Relaxed structures from a DFT study of interstitial H near the interface of Si2N2O on Si(001)

They can include metastable forms and reference structures, such as a clean host or a free molecule. Learned potentials proposed many of the starting structures, and made any amorphous part.

A periodic cell (H9N50O25Si161, net moment 1 μB), relaxed in r2SCAN:
245
Lattice="11.5491 0 0 0 11.5491 0 -0.0578 0.2343 28.0609" pbc="T T T"
O 7.36 7.473 0.102
N 11.321 0.247 0.175
N 3.507 3.338 0.375
Si 9.478 3.888 0.696
Si 6.543 11.49 0.662
Si 1.379 7.752 0.818
Si 1.377 0.336 0.887
Si 5.103 3.7 0.93
Si 5.897 7.626 0.851
Si 9.699 0.097 0.98
Si 10.484 7.799 0.966
Si 2.078 4.009 1.164
Si 1.894 9.787 2.017
Si 5.808 1.804 2.121
Si 9.622 5.86 2.061
Si 5.964 9.642 2.094
Si 5.594 5.713 2.195
Si 9.763 9.66 2.241
Si 9.509 2.058 2.259
Si 1.925 5.994 2.345
Si 1.681 2.076 2.433
Si 7.653 5.809 3.441
Si 3.893 9.754 3.362
Si 3.809 1.902 3.498
Si 7.618 1.976 3.602
Si 11.475 5.78 3.578
Si 7.79 9.615 3.56
Si 0.098 9.744 3.602
Si 11.354 2.036 3.739
Si 3.822 5.929 3.681
Si 3.83 3.881 4.87
Si 7.67 3.936 4.899
Si 7.686 7.699 4.909
Si 11.534 7.762 4.911
Si 3.867 7.895 4.911
Si 3.833 11.579 4.892
Si 7.698 11.567 4.919
Si 11.512 0.068 5.01
Si 11.479 3.953 5.04
Si 5.743 3.933 6.249
Si 1.926 0.066 6.295
Si 1.927 3.89 6.27
Si 9.545 3.93 6.332
Si 9.606 7.748 6.293
Si 1.924 7.783 6.266
Si 5.77 7.8 6.294
Si 5.758 11.6 6.263
Si 9.581 11.589 6.336
Si 5.76 2.004 7.611
Si 1.938 5.826 7.61
Si 5.736 5.84 7.635
Si 1.923 1.991 7.652
Si 9.584 1.991 7.666
Si 9.589 5.838 7.686
Si 1.9 9.693 7.656
Si 5.765 9.715 7.669
Si 9.579 9.671 7.687
Si -0.018 1.997 8.997
Si 3.849 2.018 8.996
Si 7.659 2.003 9.014
Si 0.011 5.796 8.98
Si 3.824 5.814 9.012
Si 7.651 5.828 9.025
Si -0.017 9.687 9.021
Si 3.83 9.71 9.021
Si 7.661 9.716 9.057
Si 0.006 7.718 10.321
Si 3.827 7.75 10.333
Si -0.015 0.089 10.364
Si 3.838 0.12 10.368
Si 7.663 0.114 10.409
Si -0.004 3.896 10.396
Si 3.819 3.901 10.416
Si 7.663 3.899 10.413
Si 7.648 7.759 10.36
Si 9.617 7.722 11.639
Si 9.618 0.102 11.73
Si 1.915 0.162 11.725
Si 5.724 7.718 11.712
Si 1.918 7.754 11.694
Si 5.73 0.123 11.777
Si 1.896 3.896 11.815
Si 5.736 3.878 11.794
Si 9.615 3.89 11.763
Si 9.628 9.65 12.948
Si 1.907 9.738 12.952
Si 5.7 9.67 12.992
Si 5.751 5.81 13.12
Si 1.924 5.868 13.115
Si 9.578 5.854 13.061
Si 9.659 1.98 13.179
Si 1.891 1.996 13.262
Si 5.722 2.006 13.258
Si 7.675 9.533 14.215
Si 3.771 9.694 14.343
Si 0.004 9.822 14.284
Si 11.497 5.988 14.394
Si 7.738 1.936 14.532
Si 3.851 5.798 14.513
Si 7.683 5.771 14.476
Si -0.03 2.042 14.697
Si 3.789 1.986 14.714
Si 7.66 11.364 15.594
Si 7.606 7.741 15.745
Si 3.776 7.799 15.723
Si -0.021 7.993 15.67
Si 7.826 3.885 15.911
Si 0 4.191 15.858
Si 3.798 11.44 15.911
Si 11.439 11.495 15.939
Si 3.803 4.003 16.092
Si 9.566 8.215 16.926
Si 5.847 10.689 16.9
Si 1.853 7.86 17.096
Si 5.651 8.17 17.067
Si 5.895 3.667 17.228
Si 9.368 11.119 17.174
Si 9.741 4.423 17.338
Si 1.794 4.647 17.349
Si 1.823 11.105 17.268
O 9.288 1.008 17.998
N 1.677 6.305 18.045
N 1.906 9.443 17.975
N 9.107 9.591 18.051
N 6.086 2.193 18.252
H 10.095 3.341 18.28
O 5.314 7.257 18.425
O 1.487 3.501 18.497
Si 9.781 6.585 18.5
N 1.923 0.658 18.606
N 6.315 4.693 18.614
Si 6.156 0.499 18.728
N 8.264 7.163 19.098
Si 1.723 2.205 19.438
Si 5.494 5.965 19.421
Si 8.857 1.463 19.488
Si 6.649 3.263 19.5
Si 8.31 8.856 19.494
N 4.859 11.209 19.595
Si 3.316 0.336 19.714
Si 1.114 6.555 19.718
N 11.02 7.047 19.683
Si 1.653 9.45 19.686
N 7.499 0.487 19.869
H 7.896 6.682 19.915
O 6.825 9.397 19.924
N 3.376 2.044 19.952
N 8.25 3.023 19.955
N 4.099 5.112 19.973
O 0.071 9.655 19.998
N 2.106 7.914 20.346
O 10.135 1.17 20.436
N 2.519 10.619 20.598
Si 4.119 3.397 20.661
O 5.715 3.111 20.834
N 1.338 5.307 20.809
O 6.269 6.461 20.817
Si 10.855 8.424 20.752
Si 5.518 10.011 20.75
N 0.817 2.484 20.952
N 9.233 8.804 20.954
Si 3.008 5.454 21.238
N 4.747 8.584 21.414
Si 7.483 0.353 21.59
Si 10.85 2.064 21.599
Si 8.44 3.279 21.678
O 10.049 3.492 21.771
Si 1.337 3.895 21.831
Si 3.1 8.132 21.811
N 3.064 3.862 21.875
N 6.021 11.144 21.984
H 7.696 4.457 22.101
Si 5.914 7.432 22.108
O -0.005 8.287 22.217
Si 2.428 10.769 22.278
N 8.697 10.992 22.329
N 8.033 1.786 22.481
N 3.119 6.576 22.48
Si 8.677 9.311 22.495
O 3.609 0.214 22.653
N 7.177 8.459 22.751
O 1.06 11.395 22.819
N 2.645 9.262 23.001
Si 5.114 0.336 23.208
N 10.746 1.401 23.211
Si 9.127 0.722 23.406
N 5.168 2.046 23.388
H 6.051 2.537 23.434
N 0.748 4.167 23.462
N 5.408 6.355 23.453
H 6.808 8.752 23.657
Si 11.123 8.199 23.796
Si 0.806 1.046 23.887
O 7.984 6.016 23.892
N 9.719 9.2 23.927
N 2.208 2.072 23.982
Si 3.783 5.966 23.983
N 10.542 6.625 23.983
H 1.299 6.339 24.128
Si 3.874 2.615 24.31
N 3.456 4.307 24.44
Si -0.018 5.335 24.448
Si 6.552 5.949 24.606
Si 1.854 3.616 24.666
Si 2.256 9.464 24.671
Si 9.273 5.945 24.838
H 2.103 10.886 24.84
N 5.365 11.364 24.808
N 0.858 8.467 24.939
N 8.486 11.592 24.903
N 10.01 4.424 25.03
H 5.173 10.418 25.115
O 6.512 4.449 25.224
Si 9.161 10.063 25.298
O 0.544 0.647 25.443
N 3.265 6.83 25.372
Si 1.523 6.988 25.692
O 6.436 7.091 25.773
O 3.489 9.337 25.784
N 4.127 2.093 25.985
Si 5.403 0.975 26.069
N 0.622 5.615 26.083
O 8.03 9.2 26.104
N 6.848 1.957 26.156
N 9.792 1.762 26.306
O 8.921 6.697 26.253
O 10.331 10.519 26.344
Si 8.257 1.01 26.36
N 1.609 3.252 26.354
Si 9.808 3.474 26.409
Si 10.953 0.489 26.542
Si 6.878 3.626 26.591
Si 7.697 7.698 26.595
Si 3.548 7.949 26.648
Si 2.931 2.454 27.144
N 8.385 3.899 27.326
Si 0.778 4.431 27.31
N 1.999 7.68 27.335
O 5.443 11.654 27.461
O 5.809 4.232 27.609
H 9.988 8.2 27.632
O 4.718 8.01 27.741
O 2.406 1.03 27.801
N 10.793 3.907 27.751
N 8.14 0.307 28.011

A periodic cell (H9N50O25Si161, charge -1), relaxed in r2SCAN:
245
Lattice="11.5491 0 0 0 11.5491 0 -0.0578 0.2343 28.0609" pbc="T T T"
O 7.338 7.507 0.124
N 11.349 0.218 0.17
N 3.516 3.322 0.379
Si 9.504 3.918 0.706
Si 6.551 11.482 0.662
Si 1.404 0.298 0.892
Si 5.115 3.687 0.931
Si 5.893 7.59 0.927
Si 1.305 7.685 0.937
Si 9.719 0.093 0.976
Si 10.439 7.79 1.031
Si 2.082 4.004 1.15
Si 1.891 9.758 2.018
Si 5.825 1.796 2.111
Si 9.608 5.847 2.106
Si 5.956 9.639 2.096
Si 9.546 2.059 2.238
Si 5.612 5.672 2.236
Si 9.749 9.676 2.262
Si 1.679 2.059 2.41
Si 1.909 5.938 2.409
Si 3.887 9.738 3.37
Si 3.812 1.9 3.485
Si 7.651 5.781 3.489
Si 7.641 1.976 3.585
Si 11.46 5.744 3.626
Si 7.776 9.612 3.573
Si 0.095 9.727 3.613
Si 11.368 2.023 3.742
Si 3.828 5.905 3.709
Si 3.831 3.857 4.879
Si 7.677 3.905 4.92
Si 7.68 7.696 4.92
Si 11.526 7.749 4.921
Si 3.864 7.883 4.917
Si 3.821 11.575 4.88
Si 7.698 11.572 4.912
Si 11.51 0.055 5.01
Si 11.468 3.917 5.066
Si 1.922 0.059 6.295
Si 1.924 3.877 6.278
Si 5.739 3.917 6.257
Si 9.6 7.738 6.304
Si 1.919 7.773 6.272
Si 5.763 7.791 6.302
Si 5.75 11.598 6.251
Si 9.577 11.579 6.336
Si 9.54 3.909 6.358
Si 5.751 1.991 7.613
Si 1.933 5.815 7.613
Si 5.729 5.828 7.636
Si 1.915 1.981 7.657
Si 9.575 1.971 7.679
Si 9.581 5.826 7.693
Si 1.892 9.687 7.656
Si 5.756 9.714 7.662
Si 9.571 9.664 7.689
Si 3.838 2.011 8.997
Si 7.645 1.991 9.016
Si 11.524 1.986 9.003
Si 0.005 5.791 8.984
Si 3.816 5.808 9.014
Si 7.641 5.823 9.026
Si 3.822 9.706 9.019
Si 11.524 9.681 9.023
Si 7.649 9.712 9.054
Si -0.004 7.713 10.323
Si 3.817 7.747 10.331
Si 3.826 0.116 10.367
Si 7.647 0.107 10.409
Si -0.015 3.89 10.399
Si 3.808 3.896 10.417
Si 7.649 3.891 10.409
Si 7.633 7.754 10.355
Si 11.523 11.631 10.369
Si 9.6 7.723 11.631
Si 9.6 0.099 11.725
Si 1.904 0.156 11.726
Si 5.712 7.719 11.708
Si 1.909 7.752 11.694
Si 5.716 0.12 11.773
Si 1.885 3.892 11.815
Si 5.724 3.875 11.791
Si 9.597 3.886 11.758
Si 9.608 9.649 12.943
Si 1.895 9.735 12.955
Si 5.687 9.671 12.985
Si 5.734 5.81 13.115
Si 1.911 5.866 13.115
Si 9.556 5.854 13.05
Si 9.638 1.977 13.172
Si 1.879 1.991 13.261
Si 5.708 2.005 13.253
Si 7.656 9.545 14.209
Si 3.766 9.694 14.334
Si -0.019 9.822 14.27
Si 11.473 5.987 14.376
Si 7.718 1.937 14.527
Si 3.84 5.798 14.512
Si 7.663 5.777 14.468
Si 3.78 1.984 14.707
Si 11.496 2.036 14.678
Si 7.644 11.37 15.6
Si 3.763 7.804 15.717
Si 7.578 7.751 15.732
Si 11.501 7.992 15.652
Si -0.023 4.183 15.83
Si 7.801 3.889 15.901
Si 3.786 11.438 15.901
Si 11.414 11.495 15.925
Si 3.795 3.999 16.088
Si 9.536 8.223 16.905
Si 5.831 10.698 16.905
Si 1.827 7.871 17.058
Si 5.633 8.18 17.067
Si 5.885 3.679 17.238
Si 1.804 11.119 17.229
Si 9.351 11.123 17.175
Si 9.716 4.417 17.308
Si 1.774 4.645 17.3
N 1.86 9.456 17.938
O 9.291 1.004 18.02
N 1.66 6.298 17.984
N 9.082 9.59 18.046
N 6.086 2.201 18.26
H 10.056 3.345 18.266
O 5.305 7.267 18.428
N 1.928 0.712 18.532
O 1.454 3.529 18.472
Si 9.746 6.576 18.452
N 6.302 4.703 18.631
Si 6.15 0.505 18.738
N 8.239 7.157 19.082
Si 1.705 2.227 19.397
Si 5.493 5.988 19.439
Si 8.848 1.46 19.506
Si 6.639 3.269 19.511
Si 8.273 8.854 19.483
N 11.001 7.009 19.62
N 4.842 11.235 19.601
Si 3.294 0.365 19.669
Si 1.111 6.542 19.653
Si 1.626 9.448 19.65
N 7.492 0.484 19.884
N 3.353 2.075 19.934
H 7.897 6.679 19.911
O 6.787 9.4 19.914
N 8.238 3.023 19.973
N 4.105 5.142 20.005
O 0.048 9.611 20.016
N 2.109 7.889 20.252
O 10.117 1.173 20.47
N 2.457 10.672 20.516
Si 4.105 3.417 20.662
Si 10.817 8.357 20.711
O 5.699 3.114 20.841
N 1.351 5.315 20.767
O 6.254 6.507 20.839
Si 5.486 10.027 20.756
N 0.79 2.503 20.914
N 9.205 8.785 20.938
Si 3.001 5.481 21.263
N 4.695 8.614 21.443
Si 7.478 0.342 21.608
Si 10.845 2.079 21.614
Si 8.422 3.272 21.695
O 10.031 3.507 21.79
Si 1.34 3.902 21.772
Si 3.017 8.143 21.759
N 3.056 3.879 21.884
N 6.009 11.151 21.99
H 7.679 4.449 22.131
Si 5.883 7.484 22.126
O 11.459 8.075 22.159
Si 2.314 10.765 22.205
N 8.707 10.988 22.343
N 8.021 1.779 22.498
N 3.062 6.604 22.519
Si 8.694 9.3 22.492
N 7.151 8.519 22.748
O 1.03 11.542 22.746
O 3.573 11.649 22.656
N 2.269 9.225 22.77
Si 5.06 0.314 23.206
N 10.731 1.464 23.254
Si 9.135 0.728 23.416
N 5.092 2.032 23.367
H 5.979 2.52 23.364
N 0.781 4.258 23.392
N 5.39 6.393 23.472
H 6.715 8.949 23.567
Si 11.187 8.12 23.762
Si 0.819 1.096 23.904
O 7.963 6.113 23.903
N 9.778 9.157 23.909
N 2.166 2.177 23.996
Si 3.778 6.034 24.022
N 10.558 6.56 24.035
H 4.041 8.991 24.22
Si 3.828 2.644 24.311
Si 11.302 5.104 24.372
N 3.471 4.366 24.469
Si 6.53 5.99 24.626
Si 2.597 9.321 24.572
Si 1.85 3.769 24.724
H 2.294 10.749 24.656
N 0.996 8.268 24.818
N 5.371 11.365 24.807
Si 9.222 5.983 24.87
N 8.53 11.572 24.914
N 9.868 4.374 25.012
H 5.171 10.418 25.108
O 6.56 4.482 25.231
Si 9.213 10.033 25.281
O 0.592 0.588 25.434
N 3.246 6.868 25.447
N 0.813 5.429 25.752
Si 1.525 6.992 25.828
O 6.417 7.109 25.812
N 4.139 2.101 25.977
Si 5.417 0.983 26.054
N 6.876 1.956 26.132
O 8.075 9.182 26.095
N 9.829 1.74 26.332
O 8.9 6.679 26.304
O 3.183 9.402 26.255
O 10.379 10.478 26.333
Si 8.277 0.99 26.367
N 1.625 3.184 26.378
Si 9.78 3.441 26.433
Si 11.002 0.448 26.539
Si 6.884 3.622 26.592
Si 7.681 7.714 26.624
Si 3.455 7.935 26.821
Si 2.953 2.41 27.16
Si 0.828 4.419 27.253
N 8.383 3.868 27.362
N 1.895 7.44 27.468
O 5.464 11.671 27.451
O 5.806 4.229 27.598
N 10.794 4.05 27.675
H 9.998 8.166 27.676
O 2.452 0.987 27.822
O 4.638 7.842 27.888
N 8.154 0.294 28.007

A periodic cell (H9N50O25Si161, charge -1), relaxed in r2SCAN:
245
Lattice="11.5491 0 0 0 11.5491 0 -0.0578 0.2343 28.0609" pbc="T T T"
O 7.417 7.491 0.139
N 11.333 0.218 0.191
N 3.546 3.346 0.48
Si 6.517 11.517 0.665
Si 9.47 3.894 0.756
Si 5.933 7.678 0.848
Si 1.383 0.359 0.927
Si 1.447 7.861 0.942
Si 9.691 0.104 0.989
Si 5.152 3.728 0.969
Si 10.547 7.833 0.992
Si 2.115 4.003 1.304
Si 5.837 1.822 2.14
Si 9.659 5.894 2.066
Si 5.97 9.677 2.102
Si 1.911 9.861 2.116
Si 5.619 5.759 2.185
Si 9.505 2.056 2.283
Si 9.772 9.683 2.258
Si 1.978 6.032 2.388
Si 1.698 2.063 2.499
Si 7.68 5.847 3.44
Si 3.924 9.782 3.411
Si 3.84 1.904 3.526
Si 7.63 1.98 3.636
Si 11.507 5.808 3.591
Si 7.799 9.639 3.572
Si 0.089 9.783 3.65
Si 3.87 5.962 3.71
Si 11.35 2.05 3.768
Si 3.866 0.051 4.929
Si 3.857 3.898 4.868
Si 7.687 3.961 4.891
Si 7.699 7.724 4.916
Si -0.002 7.786 4.925
Si 3.899 7.919 4.939
Si 7.71 11.579 4.943
Si 11.512 0.097 5.047
Si 11.493 3.974 5.042
Si 5.762 3.955 6.249
Si 1.942 0.084 6.307
Si 5.781 0.064 6.294
Si 1.946 3.909 6.262
Si 9.558 3.959 6.329
Si 1.942 7.801 6.273
Si 5.795 7.822 6.317
Si 9.618 7.768 6.301
Si 9.586 0.059 6.363
Si 1.939 2.015 7.65
Si 5.781 2.03 7.613
Si 1.953 5.838 7.606
Si 5.75 5.854 7.639
Si 9.593 2.021 7.665
Si 9.598 5.855 7.687
Si 1.914 9.709 7.661
Si 5.784 9.731 7.689
Si 9.59 9.685 7.697
Si -0.005 2.015 8.99
Si 3.863 2.038 8.991
Si 7.673 2.029 9.012
Si 0.024 5.809 8.973
Si 3.834 5.826 9.009
Si 7.664 5.843 9.024
Si -0.004 9.698 9.021
Si 3.842 9.723 9.025
Si 7.678 9.732 9.066
Si 0.016 7.727 10.313
Si 3.835 7.76 10.328
Si -0.004 0.105 10.354
Si 3.852 0.139 10.359
Si 7.677 0.139 10.397
Si 0.007 3.909 10.391
Si 3.83 3.916 10.414
Si 7.674 3.916 10.411
Si 7.657 7.771 10.351
Si 9.623 7.733 11.621
Si 9.626 0.119 11.713
Si 1.925 0.173 11.71
Si 5.736 7.728 11.693
Si 1.925 7.764 11.683
Si 5.747 0.14 11.758
Si 1.904 3.906 11.807
Si 5.748 3.89 11.786
Si 9.624 3.901 11.755
Si 1.915 9.748 12.936
Si 9.628 9.664 12.921
Si 9.578 5.868 13.041
Si 5.718 9.682 12.956
Si 5.763 5.825 13.103
Si 1.926 5.881 13.102
Si 1.898 2.001 13.248
Si 5.736 2.015 13.245
Si 9.666 1.987 13.167
Si 7.679 9.534 14.188
Si -0.003 9.845 14.246
Si 3.799 9.704 14.297
Si 11.49 6.01 14.366
Si 7.747 1.932 14.52
Si 3.863 5.816 14.481
Si 7.69 5.771 14.462
Si -0.026 2.049 14.675
Si 3.802 1.986 14.686
Si -0.028 8.023 15.631
Si 7.665 11.353 15.578
Si 7.613 7.742 15.723
Si 3.804 7.822 15.686
Si -0.006 4.206 15.815
Si 7.834 3.88 15.896
Si 3.812 11.432 15.872
Si 11.433 11.498 15.917
Si 3.822 4.015 16.038
Si 9.566 8.218 16.907
Si 5.849 10.662 16.869
Si 1.866 7.907 17.008
Si 5.666 8.153 17.056
Si 5.891 3.657 17.192
Si 1.816 4.668 17.243
Si 1.835 11.092 17.197
Si 9.361 11.099 17.157
Si 9.749 4.41 17.318
N 1.72 6.348 17.914
O 9.255 0.988 17.981
N 1.887 9.457 17.954
N 9.103 9.578 18.056
N 6.033 2.153 18.202
H 10.085 3.336 18.277
O 1.513 3.477 18.348
O 5.349 7.239 18.424
N 1.952 0.648 18.519
Si 9.797 6.574 18.455
N 6.303 4.658 18.604
Si 6.127 0.458 18.696
N 8.286 7.137 19.092
Si 1.712 2.187 19.298
Si 5.551 5.96 19.438
Si 8.806 1.399 19.474
Si 6.584 3.202 19.458
Si 8.31 8.833 19.499
Si 1.192 6.602 19.569
N 11.066 7.03 19.618
N 4.829 11.179 19.57
Si 3.303 0.349 19.672
Si 1.647 9.482 19.671
N 7.456 0.417 19.856
N 3.341 2.057 19.911
N 8.168 2.945 19.916
H 7.954 6.655 19.923
O 6.82 9.362 19.962
N 4.198 5.119 20.065
O 0.075 9.635 20.061
N 2.135 7.942 20.294
O 10.069 1.087 20.434
N 1.505 5.287 20.505
N 2.474 10.686 20.59
N 0.73 2.472 20.746
Si 4.096 3.388 20.667
Si 10.872 8.353 20.744
Si 5.487 9.996 20.748
O 5.678 3.022 20.809
O 6.316 6.489 20.837
N 9.248 8.745 20.957
Si 3.034 5.473 21.254
N 4.725 8.573 21.438
Si 10.796 2.063 21.523
Si 1.309 3.902 21.514
Si 7.437 0.283 21.586
Si 8.293 3.187 21.641
O 9.884 3.411 21.653
Si 3.064 8.143 21.796
N 2.996 3.855 21.859
N 5.943 11.146 21.985
H 7.572 4.374 22.089
H 11.153 5.083 22.06
Si 5.914 7.441 22.129
O -0.017 8.078 22.205
Si 2.361 10.841 22.269
N 8.67 10.938 22.335
N 7.933 1.715 22.483
N 3.047 6.596 22.525
Si 8.706 9.253 22.502
N 0.242 4.547 22.641
O 3.53 0.267 22.737
N 7.183 8.446 22.772
N 2.536 9.302 22.93
O 1.041 11.524 22.852
Si 5.066 0.412 23.205
N 10.673 1.458 23.178
Si 9.081 0.699 23.391
N 5.024 2.129 23.367
H 5.884 2.65 23.489
N 5.401 6.391 23.504
H 6.826 8.756 23.677
Si 11.165 8.018 23.805
Si 0.712 1.18 23.901
N 9.775 9.085 23.913
N 1.968 2.363 23.989
O 8.084 6.024 23.976
Si 3.749 6.034 24.061
N 10.705 6.437 24.124
Si 3.698 2.7 24.287
Si 11.458 4.883 24.268
N 3.382 4.399 24.47
Si 6.605 5.963 24.621
Si 2.233 9.391 24.617
N 5.385 11.444 24.789
Si 1.758 3.857 24.945
N 0.935 8.267 24.893
H 1.857 10.744 24.928
N 8.518 11.535 24.902
Si 9.368 5.879 24.958
N 9.993 4.274 25.076
H 5.226 10.485 25.071
O 6.54 4.459 25.227
Si 9.238 10.009 25.277
O 0.544 0.739 25.456
N 3.186 6.82 25.503
O 3.603 9.327 25.576
O 6.505 7.085 25.805
N 4.043 2.125 25.957
Si 5.364 1.042 26.057
N 6.852 1.963 26.131
Si 1.479 7.095 26.09
O 8.13 9.152 26.113
N 9.779 1.695 26.348
O 10.433 10.475 26.286
Si 8.236 0.964 26.36
O 8.981 6.634 26.351
Si 9.834 3.387 26.513
Si 10.977 0.461 26.564
N 1.647 3.371 26.569
Si 6.9 3.626 26.597
N 0.514 5.874 26.556
Si 7.768 7.67 26.64
Si 3.623 8.069 26.623
Si 2.95 2.498 27.238
N 8.396 3.876 27.365
N 2.109 8.023 27.437
Si 0.756 4.533 27.517
O 5.408 11.727 27.458
O 5.806 4.207 27.602
O 4.833 8.133 27.668
H 10.072 8.251 27.655
O 2.421 1.048 27.843
N 10.8 3.827 27.851
N 8.118 0.284 28.007

A periodic cell (H9N50O25Si161, charge -1), relaxed in r2SCAN:
245
Lattice="11.5491 0 0 0 11.5491 0 -0.0578 0.2343 28.0609" pbc="T T T"
O 7.344 7.482 0.056
N 11.317 0.211 0.158
N 3.491 3.301 0.373
Si 9.482 3.888 0.725
Si 6.529 11.441 0.654
Si 5.898 7.615 0.847
Si 1.368 0.303 0.888
Si 5.09 3.673 0.92
Si 1.348 7.72 0.906
Si 9.69 0.068 0.968
Si 10.464 7.782 0.984
Si 2.063 3.994 1.144
Si 1.885 9.773 2.025
Si 5.805 1.777 2.09
Si 9.608 5.849 2.076
Si 5.958 9.617 2.096
Si 9.514 2.032 2.241
Si 5.581 5.692 2.169
Si 9.751 9.651 2.244
Si 1.659 2.056 2.409
Si 1.905 5.949 2.374
Si 7.631 5.795 3.439
Si 3.887 9.733 3.365
Si 3.798 1.892 3.473
Si 7.612 1.964 3.579
Si 11.455 5.753 3.598
Si 7.78 9.599 3.564
Si 0.085 9.723 3.608
Si 11.345 2.016 3.735
Si 3.822 5.91 3.677
Si 3.824 3.861 4.854
Si 7.657 3.916 4.883
Si 7.67 7.684 4.904
Si 11.52 7.744 4.911
Si 3.855 7.875 4.904
Si 3.818 11.572 4.873
Si 7.687 11.561 4.903
Si 11.5 0.051 5.003
Si 11.458 3.923 5.041
Si 5.73 3.922 6.238
Si 5.745 11.592 6.245
Si 1.915 0.054 6.283
Si 1.916 3.88 6.254
Si 9.525 3.918 6.329
Si 9.59 7.731 6.289
Si 1.912 7.768 6.261
Si 5.756 7.785 6.289
Si 9.567 11.577 6.326
Si 1.909 1.984 7.635
Si 5.748 1.995 7.595
Si 1.925 5.811 7.6
Si 5.722 5.827 7.628
Si 1.884 9.682 7.642
Si 9.567 1.978 7.655
Si 9.572 5.824 7.682
Si 5.747 9.706 7.652
Si 9.561 9.658 7.674
Si 3.833 2.014 8.977
Si 7.642 1.993 9.001
Si 11.517 1.991 8.981
Si -0.003 5.79 8.973
Si 3.808 5.808 9.004
Si 7.636 5.822 9.023
Si 3.813 9.701 9.006
Si 7.641 9.705 9.04
Si 11.515 9.677 9.007
Si 3.818 0.117 10.344
Si -0.01 7.713 10.314
Si 3.808 7.746 10.323
Si 11.516 11.633 10.344
Si 7.639 0.103 10.387
Si -0.018 3.889 10.387
Si 3.803 3.895 10.403
Si 7.65 3.888 10.403
Si 7.629 7.756 10.354
Si 9.6 7.727 11.632
Si 5.706 0.119 11.749
Si 9.593 0.097 11.699
Si 1.897 0.155 11.701
Si 5.702 7.724 11.701
Si 1.901 7.755 11.689
Si 1.88 3.89 11.804
Si 5.72 3.872 11.777
Si 9.601 3.885 11.756
Si 1.892 9.744 12.945
Si 9.616 9.663 12.937
Si 5.669 9.68 12.976
Si 5.734 5.809 13.097
Si 1.907 5.864 13.105
Si 9.562 5.856 13.051
Si 1.869 1.982 13.24
Si 5.697 1.996 13.232
Si 9.633 1.96 13.156
Si 7.65 9.566 14.18
Si 3.751 9.701 14.342
Si -0.009 9.84 14.276
Si 11.479 5.984 14.384
Si 7.707 1.942 14.502
Si 3.843 5.79 14.491
Si 7.659 5.787 14.459
Si 3.768 1.961 14.684
Si 11.491 1.998 14.664
Si -0.016 8.008 15.647
Si 7.653 11.386 15.58
Si 3.776 7.792 15.701
Si 7.588 7.78 15.7
Si 11.489 4.134 15.793
Si 7.769 3.887 15.883
Si 3.772 11.44 15.927
Si 3.773 3.971 16.043
Si 11.464 11.485 15.976
Si 9.551 8.265 16.859
Si 5.842 10.735 16.894
Si 5.651 8.233 17.029
Si 1.857 7.842 17.062
Si 5.845 3.674 17.216
Si 1.738 4.559 17.237
Si 9.368 11.163 17.153
Si 9.683 4.423 17.273
Si 1.848 11.073 17.356
N 1.566 6.208 17.855
O 9.263 1.055 17.982
N 1.982 9.392 18.004
N 9.116 9.628 18.019
N 6.054 2.229 18.279
H 10.022 3.387 18.272
O 1.454 3.473 18.45
Si 9.704 6.597 18.384
O 5.33 7.365 18.41
N 6.226 4.739 18.574
Si 6.151 0.536 18.74
N 1.967 0.667 18.674
N 8.222 7.211 19.016
Si 5.438 6.045 19.373
Si 8.835 1.533 19.468
Si 1.744 2.238 19.461
Si 6.577 3.341 19.512
Si 1.016 6.462 19.514
Si 8.329 8.884 19.452
N 10.945 7.008 19.55
N 4.879 11.252 19.634
Si 3.332 0.381 19.8
H 7.84 6.715 19.816
Si 1.84 9.223 19.75
N 7.511 0.516 19.866
O 6.853 9.422 19.944
N 3.374 2.144 20.033
N 8.183 3.075 19.966
N 4.014 5.329 19.969
O 0.247 9.518 20.047
N 2.171 7.595 20.146
O 10.131 1.283 20.409
N 2.606 10.531 20.627
Si 4.045 3.642 20.693
O 6.328 6.474 20.744
Si 10.901 8.331 20.685
O 5.65 3.3 20.846
N 1.229 5.354 20.755
Si 5.544 10.029 20.766
N 9.297 8.817 20.888
N 0.835 2.56 20.971
Si 2.831 6.005 21.109
N 4.838 8.602 21.503
Si 7.516 0.351 21.578
Si 10.852 2.17 21.576
Si 8.4 3.3 21.683
O 10.006 3.567 21.785
Si 1.411 4.014 21.778
N 3.07 4.162 21.915
N 6.063 11.145 22.005
Si 6.041 7.38 22.068
H 7.636 4.44 22.157
O -0.007 8.088 22.167
Si 2.416 10.813 22.27
N 8.751 10.991 22.305
Si 8.759 9.3 22.436
N 8.04 1.784 22.477
O 3.623 0.271 22.594
N 3.05 6.746 22.66
N 7.3 8.39 22.732
Si 3.717 8.327 22.788
O 1.071 11.472 22.833
Si 5.122 0.358 23.183
N 10.743 1.481 23.186
N 2.573 9.458 23.219
Si 9.152 0.737 23.38
N 5.182 2.058 23.402
H 6.055 2.563 23.442
N 0.818 4.27 23.448
N 5.444 6.197 23.364
H 6.928 8.67 23.641
Si 11.129 8.04 23.732
Si 0.797 1.144 23.857
O 7.976 5.998 23.869
N 9.802 9.147 23.875
N 2.21 2.135 23.958
Si 3.8 5.896 23.971
N 10.534 6.483 23.968
H 4.621 8.399 23.961
Si 3.872 2.6 24.312
Si 11.322 5.082 24.431
N 3.509 4.29 24.523
Si 6.541 5.883 24.577
Si 1.891 3.682 24.684
Si 9.221 5.915 24.843
Si 2.047 9.48 24.84
N 5.339 11.343 24.779
N 0.857 8.195 24.894
N 8.529 11.56 24.877
N 9.881 4.327 25.034
H 5.237 10.371 25.038
O 6.568 4.403 25.231
Si 9.232 10.028 25.237
H 1.473 10.728 25.212
O 0.508 0.826 25.429
N 3.258 6.773 25.427
O 6.434 7.069 25.713
N 0.688 5.499 25.878
Si 1.544 6.941 25.864
O 3.302 9.363 25.92
N 4.113 2.039 25.983
O 8.095 9.158 26.04
Si 5.387 0.925 26.063
N 6.837 1.905 26.163
O 8.907 6.653 26.257
O 10.424 10.495 26.259
Si 8.238 0.943 26.356
N 9.754 1.726 26.352
N 1.623 3.212 26.352
Si 10.959 0.491 26.53
Si 9.746 3.418 26.458
Si 6.864 3.575 26.61
Si 7.684 7.684 26.554
Si 3.53 7.931 26.675
Si 2.929 2.405 27.149
Si 0.79 4.396 27.263
N 8.352 3.859 27.381
N 1.983 7.582 27.418
O 5.44 11.584 27.44
O 5.764 4.204 27.575
H 10.007 8.171 27.635
N 10.776 3.967 27.707
O 4.718 8.025 27.731
O 2.399 0.981 27.794
N 8.13 11.781 27.993
